With r2SCAN + SOC, we obtain for La2Zn3Ge6 (Cmcm, #63) (r2SCAN-optimized geometry with lattice parameters c < a < b) an areal ballistic conductance for transport normal to the (001) plane of 0.196 ×10¹⁵ S/m², an areal ballistic conductance for transport normal to the (100) plane of 0.196 ×10¹⁵ S/m², an areal ballistic conductance for transport normal to the (010) plane of 0.0960 ×10¹⁵ S/m², an areal ballistic conductance for transport normal to the (110) plane of 0.193 ×10¹⁵ S/m², an areal ballistic conductance for transport normal to the (101) plane of 0.212 ×10¹⁵ S/m² and an areal ballistic conductance for transport normal to the (011) plane of 0.193 ×10¹⁵ S/m².

With PBEsol, we obtain for Cl_i diffusion in bixbyite In2O3 (path: the lowest for long-range travel, charge -1) (remark: not checked against measurements) a lowest principal component of the activation elastic dipole tensor, transition state minus the orientation average of the ground state (positive if the crystal expands) of -5.5 eV, a ΔP_2 (ΔP_1 ≤ ΔP_2 ≤ ΔP_3), principal values of the saddle-point elastic dipole minus the orientation-averaged ground-state dipole, positive = expansive of -3.9 eV and a highest principal value of the activation elastic dipole tensor (saddle point minus orientation-averaged ground state, positive for expansion) of 2.4 eV.

Calculations on an O atom (bonded to 1 In, 2 Ga and 1 Zn; 2.70 Å from the defect) at an O vacancy (charge 0; the missing O was bonded to 2 Ga and 1 Zn; nearest metals Ga at 1.3 Å, Zn at 1.9 Å, Ga at 2.5 Å, Ga at 3.1 Å and Zn at 3.4 Å) in glassy InGaZnO4 with r2SCAN (remark: such values missed their lab check; a learned potential made the glass) yield a ¹⁷O quadrupolar coupling constant C_Q of 2.75 MHz and a η_Q of 0.87.

With ωB97M-V//PBE0-D3(BJ), we obtain for the gas-phase reaction COF2 → COF + F a BDE at 298 K of 511.7 kJ/mol, a reaction free energy at 298 K and 1 bar of 467 kJ/mol, a reaction free energy at 500 K and 1 bar of 437 kJ/mol and a reaction free energy at 700 K and 1 bar of 406 kJ/mol.